With r2SCAN+rVV10, we obtain for H/GaAs(110) with 17.7 H atoms nm⁻² adsorbed on the originally clean surface (1.35 nm² surface cell) (remark: a rebuilt layer, which a real surface needn't reach; from a provisional projection) a mean ICOHP of the intact back bonds to As before the modification (lifted surface Ga bonded to 2 H of the added atoms) of -5.55 eV and a mean ICOHP of the intact back bonds to As after the modification (lifted surface Ga bonded to 2 H of the added atoms) of -3.97 eV.